Crystal; Symmetry; Case; Functional; Remark; Result
cubic silver metaniobate (AgNbO3); #221; on the lattice of NaNbO3; DFT-r2SCAN; -; "mean nearest-neighbour distance 2.137 Å; avg. NN distance at the Ag site (12 neighbors) 2.791 Å"
cubic perovskite strontium titanium trioxide; -; +3% biaxial strain in the (001) plane, other dimensions held; DFT-PBEsol; -; "mean nearest-neighbour distance 2.141 Å; minimum first-shell distance around Ti 1.948 Å; longest Ti–X distance (X = first-shell neighbor) 2.006 Å"
orthorhombic ordered Sn0.1Ge0.9; #44; -3% biaxial strain in the (100) plane, other dimensions held; DFT-r2SCAN; -; "mean nearest-neighbour distance 2.416 Å; minimum first-shell distance around Sn 2.553 Å; longest Sn–X distance (X = first-shell neighbor) 2.572 Å"
trigonal Ga2InN3; #164; +2% uniaxial strain along [11-20], other dimensions held; DFT-PBE; -; "mean nearest-neighbour distance 2.175 Å; minimum first-shell distance around In 2.316 Å; longest In–X distance (X = first-shell neighbor) 2.330 Å"
CoO; P42/mmc; on the lattice of PdO; DFT-PBEsol; -; "mean nearest-neighbour distance 2.021 Å; avg. NN distance at the Co site (4 neighbors) 2.021 Å"
orthorhombic ReMn5Pt2; #38; -2.4% uniaxial strain along [001], other dimensions held; DFT-PBEsol; -; "mean nearest-neighbour distance 2.410 Å; minimum first-shell distance around Pt 2.491 Å; longest Pt–X distance (X = first-shell neighbor) 2.641 Å"
monoclinic Mn2IrCu; #12; on the lattice of Mn2IrPd; DFT-PBEsol; -; "mean nearest-neighbour distance 2.615 Å; avg. NN distance at the Cu site (12 neighbors) 2.674 Å"
Hg4GeS6; Cc; +1.5% biaxial strain in the (001) plane, other dimensions held; DFT-PBE; -; "mean nearest-neighbour distance 2.421 Å; minimum first-shell distance around Ge 2.218 Å; longest Ge–X distance (X = first-shell neighbor) 2.257 Å"
rhombohedral MgCdSn2O6; #146; +2% biaxial strain in the (0001) plane, other dimensions held; DFT-PBEsol; -; "mean nearest-neighbour distance 2.099 Å; minimum first-shell distance around Mg 2.122 Å; longest Mg–X distance (X = first-shell neighbor) 2.244 Å"
Zr3Al3C5; P63/mmc; -3.6% biaxial strain in the (11-20) plane, other dimensions held; DFT-PBEsol; -; "mean nearest-neighbour distance 2.077 Å; minimum first-shell distance around C 1.890 Å; longest C–X distance (X = first-shell neighbor) 2.321 Å"
orthorhombic Ru7Pt3; #38; +2.4% uniaxial strain along [001], other dimensions held; DFT-PBEsol; -; "mean nearest-neighbour distance 2.667 Å; minimum first-shell distance around Pt 2.662 Å; longest Pt–X distance (X = first-shell neighbor) 2.860 Å"
monoclinic CoSb2; P21/c; +3% biaxial strain in the (001) plane, other dimensions held; DFT-PBEsol; -; "mean nearest-neighbour distance 2.536 Å; minimum first-shell distance around Co 2.508 Å; longest Co–X distance (X = first-shell neighbor) 2.630 Å"
monoclinic ordered Cd0.5Zn0.5O; #8; +1% uniaxial strain along [010], other dimensions held; DFT-PBE; -; "mean nearest-neighbour distance 2.057 Å; minimum first-shell distance around O 1.990 Å; longest O–X distance (X = first-shell neighbor) 2.232 Å"
tetragonal ScBiAl2O6; #123; on the lattice of LuBiAl2O6; DFT-PBEsol; -; "mean nearest-neighbour distance 1.991 Å; avg. NN distance at the Sc site (12 neighbors) 2.581 Å"
CsCl-type AgLa; Pm-3m; +2% biaxial strain in the (001) plane, other dimensions held; DFT-PBE; -; "mean nearest-neighbour distance 3.362 Å; minimum first-shell distance around La 3.362 Å; longest La–X distance (X = first-shell neighbor) 3.362 Å"
rhombohedral zirconium(I) bromide (ZrBr); #166; +2.4% biaxial strain in the (0001) plane, other dimensions held; PBE+D3(BJ); -; "mean nearest-neighbour distance 2.778 Å; minimum first-shell distance around Zr 2.778 Å; longest Zr–X distance (X = first-shell neighbor) 3.099 Å"
tetragonal Ba2PbSnO6; #123; -2.25% biaxial strain in the (001) plane, other dimensions held; DFT-PBEsol; -; "mean nearest-neighbour distance 2.221 Å; minimum first-shell distance around Sn 2.012 Å; longest Sn–X distance (X = first-shell neighbor) 2.107 Å"
trigonal YSc2N3; #164; +2% biaxial strain in the (10-10) plane, other dimensions held; DFT-PBEsol; -; "mean nearest-neighbour distance 2.301 Å; minimum first-shell distance around Y 2.387 Å; longest Y–X distance (X = first-shell neighbor) 2.400 Å"
tetragonal TaCuAl2; #139; +2.25% shear strain between [100] and [001]; DFT-PBE; -; "mean nearest-neighbour distance 2.694 Å; minimum first-shell distance around Cu 2.697 Å; longest Cu–X distance (X = first-shell neighbor) 2.908 Å"
cubic CoFe; #221; +3% uniaxial strain along [111], other dimensions held; DFT-PBEsol; -; "mean nearest-neighbour distance 2.431 Å; minimum first-shell distance around Co 2.431 Å; longest Co–X distance (X = first-shell neighbor) 2.495 Å"
Sr3Ca3Au2Hg2; Amm2; +2% biaxial strain in the (001) plane, other dimensions held; DFT-PBEsol; -; "mean nearest-neighbour distance 3.206 Å; minimum first-shell distance around Sr 3.276 Å; longest Sr–X distance (X = first-shell neighbor) 3.953 Å"
portlandite (CaH2O2); -; +4.5% biaxial strain in the (0001) plane, other dimensions held; PBE+D3(BJ); -; "mean nearest-neighbour distance 1.265 Å; minimum first-shell distance around H 0.974 Å; longest H–X distance (X = first-shell neighbor) 0.974 Å"
rhombohedral chromium sesquiselenide; -; +2.4% biaxial strain in the (0001) plane, other dimensions held; DFT-PBE; -; "mean nearest-neighbour distance 2.560 Å; minimum first-shell distance around Cr 2.555 Å; longest Cr–X distance (X = first-shell neighbor) 2.586 Å"
tetragonal HfTiGe2O8; #82; on the lattice of HfZrGe2O8; DFT-PBE; -; "mean nearest-neighbour distance 1.871 Å; avg. NN distance at the Ti site (8 neighbors) 2.176 Å"
MgCdSSe; Pmm2; +1% uniaxial strain along [010], other dimensions held; DFT-PBEsol; -; "mean nearest-neighbour distance 2.527 Å; minimum first-shell distance around Mg 2.469 Å; longest Mg–X distance (X = first-shell neighbor) 2.570 Å"
SnSeTe; -; sheet; DFT-PBE; -; "mean nearest-neighbour distance 2.839 Å; distance between the outermost atomic planes 3.408 Å; length of lattice vector a 3.988 Å; avg. NN distance at the Sn site (6 neighbors) 2.867 Å"
CdSc2O4; Fd-3m; on the lattice of CdGa2O4; DFT-PBEsol; -; "mean nearest-neighbour distance 2.049 Å; avg. NN distance at the Sc site (6 neighbors) 2.043 Å"
Mg2SnSiN4; I-4; +3% biaxial strain in the (100) plane, other dimensions held; DFT-PBEsol; -; "mean nearest-neighbour distance 1.916 Å; minimum first-shell distance around Sn 2.093 Å; longest Sn–X distance (X = first-shell neighbor) 2.098 Å"
tetragonal MgLaScO4; #107; on the lattice of MgLaLuO4; DFT-r2SCAN; -; "mean nearest-neighbour distance 1.990 Å; avg. NN distance at the Sc site (5 neighbors) 2.332 Å"
SrHfO3; R3m; at 5 GPa; DFT-PBEsol; doubtful; "mean nearest-neighbour distance 2.167 Å; minimum first-shell distance around Sr 2.748 Å; longest Sr–X distance (X = first-shell neighbor) 3.012 Å"
tetragonal Ca2TiRuO6; #87; on the lattice of Sr2TiRuO6; DFT-PBE; -; "mean nearest-neighbour distance 2.094 Å; avg. NN distance at the Ca site (12 neighbors) 2.802 Å"
orthorhombic CaHf2O5; #63; on the lattice of CaTi2O5; DFT-r2SCAN; -; "mean nearest-neighbour distance 2.064 Å; mean radius of the first coordination shell around the hafnium site 1.983 Å"